Simulation summary

Within r2SCAN meta-GGA, Na5Co2S4Br (I4mm) is found to have a Br c-axis RMS displacement at 298 K of 0.139 angstrom and a root-mean-square displacement of bromine perpendicular to the c axis at 298 K of 0.167 angstrom.
Within r2SCAN meta-GGA, MgPdF6 (P-31c) is found to have a Mg c-axis RMS displacement at 298 K of 0.082 angstrom, a root-mean-square displacement of magnesium perpendicular to the c axis at 298 K of 0.087 angstrom, a Pd c-axis RMS displacement at 298 K of 0.068 angstrom, a root-mean-square displacement of palladium perpendicular to the c axis at 298 K of 0.074 angstrom, a F c-axis RMS displacement at 298 K of 0.105 angstrom and a root-mean-square displacement of fluorine perpendicular to the c axis at 298 K of 0.102 angstrom.
Within r2SCAN meta-GGA, BaReH9 (barium rhenium hydride) (Cmcm) is found to have an RMS atomic displacement (Ba, a axis, 298 K) of 0.118 angstrom, an rms vibrational amplitude of Ba in the b direction at 298 K of 0.130 angstrom, a Ba c-axis RMS displacement at 298 K of 0.106 angstrom, an RMS atomic displacement (Re, a axis, 298 K) of 0.104 angstrom, an rms vibrational amplitude of Re in the b direction at 298 K of 0.105 angstrom and a Re c-axis RMS displacement at 298 K of 0.096 angstrom.
Ti2CdC (P63/mmc) was studied in r2SCAN meta-GGA, where its Ti c-axis RMS displacement at 298 K equals 0.063 angstrom, its root-mean-square displacement of titanium perpendicular to the c axis at 298 K equals 0.061 angstrom, its Cd c-axis RMS displacement at 298 K equals 0.082 angstrom, its root-mean-square displacement of cadmium perpendicular to the c axis at 298 K equals 0.098 angstrom, its C c-axis RMS displacement at 298 K equals 0.076 angstrom and its root-mean-square displacement of carbon perpendicular to the c axis at 298 K equals 0.063 angstrom.
Within r2SCAN meta-GGA, VCoB3 (Cmcm) is found to have an RMS atomic displacement (V, a axis, 298 K) of 0.047 angstrom, an rms vibrational amplitude of V in the b direction at 298 K of 0.048 angstrom, a V c-axis RMS displacement at 298 K of 0.047 angstrom, an RMS atomic displacement (Co, a axis, 298 K) of 0.053 angstrom, an rms vibrational amplitude of Co in the b direction at 298 K of 0.046 angstrom and a Co c-axis RMS displacement at 298 K of 0.055 angstrom.
Na2MnCl4 (Pbam) was studied in r2SCAN+U, where its RMS atomic displacement (Na, a axis, 298 K) equals 0.151 angstrom, its rms vibrational amplitude of Na in the b direction at 298 K equals 0.204 angstrom, its Na c-axis RMS displacement at 298 K equals 0.143 angstrom, its RMS atomic displacement (Mn, a axis, 298 K) equals 0.139 angstrom, its rms vibrational amplitude of Mn in the b direction at 298 K equals 0.124 angstrom and its Mn c-axis RMS displacement at 298 K equals 0.120 angstrom.
Within r2SCAN+rVV10, SrYAgTe2Se (Cmcm) is found to have an RMS atomic displacement (Y, a axis, 298 K) of 0.090 angstrom, an rms vibrational amplitude of Y in the b direction at 298 K of 0.101 angstrom, an Y c-axis RMS displacement at 298 K of 0.098 angstrom, an RMS atomic displacement (Te, a axis, 298 K) of 0.099 angstrom, an rms vibrational amplitude of Te in the b direction at 298 K of 0.096 angstrom and a Te c-axis RMS displacement at 298 K of 0.102 angstrom.
Sr2P2S6 (P21/c) was studied in r2SCAN meta-GGA, where its RMS atomic displacement (Sr, a axis, 298 K) equals 0.129 angstrom, its rms vibrational amplitude of Sr in the b direction at 298 K equals 0.116 angstrom, its Sr c-axis RMS displacement at 298 K equals 0.119 angstrom, its RMS atomic displacement (P, a axis, 298 K) equals 0.104 angstrom, its rms vibrational amplitude of P in the b direction at 298 K equals 0.099 angstrom and its P c-axis RMS displacement at 298 K equals 0.101 angstrom.
Within r2SCAN+U, Co2(OH)3Br (cobalt hydroxybromide) (C2/m) is found to have an RMS atomic displacement (H, a axis, 298 K) of 0.179 angstrom, an rms vibrational amplitude of H in the b direction at 298 K of 0.160 angstrom, a H c-axis RMS displacement at 298 K of 0.173 angstrom, an RMS atomic displacement (Br, a axis, 298 K) of 0.096 angstrom, an rms vibrational amplitude of Br in the b direction at 298 K of 0.113 angstrom and a Br c-axis RMS displacement at 298 K of 0.101 angstrom.
SrFeF5 (C2/c) was studied in r2SCAN+U, where its RMS atomic displacement (F, a axis, 298 K) equals 0.162 angstrom, its rms vibrational amplitude of F in the b direction at 298 K equals 0.162 angstrom and its F c-axis RMS displacement at 298 K equals 0.155 angstrom.
Within r2SCAN meta-GGA, RuAsTe (P21/c) is found to have an RMS atomic displacement (Te, a axis, 298 K) of 0.061 angstrom, an rms vibrational amplitude of Te in the b direction at 298 K of 0.058 angstrom and a Te c-axis RMS displacement at 298 K of 0.061 angstrom.
Bi4Ru2O11 (P-1) was studied in r2SCAN meta-GGA, where its RMS atomic displacement (Bi, a axis, 298 K) equals 0.085 angstrom, its rms vibrational amplitude of Bi in the b direction at 298 K equals 0.083 angstrom, its Bi c-axis RMS displacement at 298 K equals 0.084 angstrom, its RMS atomic displacement (Ru, a axis, 298 K) equals 0.061 angstrom, its rms vibrational amplitude of Ru in the b direction at 298 K equals 0.057 angstrom and its Ru c-axis RMS displacement at 298 K equals 0.065 angstrom.